Calculated properties

LaF2I (R-3m), neutral La vacancy, pure-element reservoirs, 32-atom supercell
functional: r2SCAN
remark: doubtful: it includes the strain energy of another functional's geometry
defect formation energy: 10.96 eV

Bi2NbCaO8 (Cmmm), (0 1 0) surface, slab thickness = 7.1 Å
functional: r2SCAN
work function: 6.16 eV

YLa3Sb4 (Cmmm), Lu substituting for Y, site fraction 1/4
functional: rev-vdW-DF2
density of states within about 0.4 eV of the Fermi level: 0.183 states/eV per atom

Sn5CdTe6 (C2/m)
functional: r2SCAN
lattice constant a: 7.737 Å
lattice constant b: 13.41 Å
lattice constant c: 7.745 Å
density: 6.448 g/cm³
mean distance to the nearest neighbour: 3.123 Å
β of the conventional cell: 109.4 °

Sc4CSe2S (I-4m2)
functional: r2SCAN
density of states within about 0.4 eV of the Fermi level: 0.385 states/eV per atom

IrTiSc (P-62m), (10-10) surface, slab thickness = 15.0 Å
functional: vdW-DF3-opt1
work function: 3.57 eV

BiSb2GaSe6, sheet
functional: PBEsol
theoretical widest gap near the Fermi level: 0.518 eV
theoretical gap between filled and empty levels: 0.518 eV

IrSr3O6 (P21/c)
functional: rVV10
remark: not the ground state
largest spin moment on one atom: 1.579 μB

Cr5V3 (P4/mmm), (1 1 0) surface, slab thickness = 4.0 Å
functional: HISS
remark: doubtful: it includes the strain energy of another functional's geometry
surface energy: 3.61 J/m²

InAg2Mg8 (Imm2), (0 1 0) surface, slab thickness = 21.3 Å
functional: MACE-MPA-0 (machine-learned potential)
surface energy: 0.67 J/m²

Pd5CrTe (P4/mmm), I substituting for Te, site fraction 1/4
functional: MACE-MPA-0 (machine-learned potential)
remark: not the ground state
substitution energy: 1.01 eV

Ni2SeTe2 (P-1), (0 0 1) surface, slab thickness = 5.0 Å
functional: r²SCAN+rVV10
work function: 4.97 eV

Sc4CaSe5 (C2/m), Hf substituting for Sc (site 1 of 2), site fraction 1/12
functional: r²SCAN+SOC
remark: doubtful: it includes the strain energy of another functional's geometry
substitution energy: 1.86 eV

VCuZn6 (P4/mmm), neutral V-on-Zn antisite (next to 2 Cu, 2 V and 8 Zn), 32-atom cell
functional: HSE06
density of states within about 0.4 eV of the Fermi level: 0.288 states/eV per atom

Y2SrF8 (C2), (0 0 1) surface, slab thickness = 10.3 Å
functional: TM
ionization potential: 8.17 eV

Al4Au4Ba3 (I-42m), neutral Al vacancy, simulation box of 33 atoms
functional: r2SCAN
mean outward shift of the defect site's first shell of neighbours: 0.203 Å
largest shift of a host atom: 0.755 Å

In3TiZr4 (I4/mmm), (1 0 0) surface, slab thickness = 6.5 Å
functional: PBEsol
density of states within about 0.2 eV of the Fermi level: 1.367 states/eV per atom

PtAgBi2 (P-3m1), Si substituting for Bi, 1 in 18
functional: r²SCAN+SOC
density of states within about 0.4 eV of the Fermi level: 0.364 states/eV per atom

Sc2Pd9Te (P4/mmm), P substituting for Te, 1 in 4
functional: PBEsol
remark: doubtful
substitution energy: -0.47 eV

Fe3Ta2Zr (P4/mmm), (1 1 0) surface, slab thickness = 8.6 Å
functional: r2SCAN
work function: 4.32 eV

Ni2Ir8V (C2/m)
functional: PET-OMat-S (machine-learned potential)
energy of formation: -0.16 eV per atom

ReO3-type scandium fluoride
functional: r2SCAN
remark: doubtful: two programs disagree under PBEsol
elastic constant C11: 259.4 GPa
elastic constant C12: 17.82 GPa
elastic constant C44: 18.45 GPa

PtSnO4, neutral O vacancy (next to 2 Pt and 1 Sn) in a sheet, simulation box of 36 atoms
functional: HSE06
remark: doubtful
ionization potential: 7.90 eV

BiIn3Ag2 (Fmm2), neutral Bi vacancy, simulation box of 36 atoms
functional: r2SCAN
density of states within about 0.4 eV of the Fermi level: 0.390 states/eV per atom